aqueous-phase Si–N bond breaking by HF in silicon nitride modeled by the Si(NH2)2F-NHSiH3 cluster, microsolvated by 6 extra waters, 1 mol/L etchant, associative route
functional: r2SCAN-D4/SMD//B3LYP-D4
remark: this method missed its lab check; in ωB97M-V/SMD it lies below a neighboring minimum, so is no barrier from that side
Gibbs energy of the third transition state relative to the separated reactants (H transfer, 25 °C): -19.2 kJ/mol
Gibbs energy of the fourth transition state relative to the separated reactants (2 H transfers, 25 °C): -43.6 kJ/mol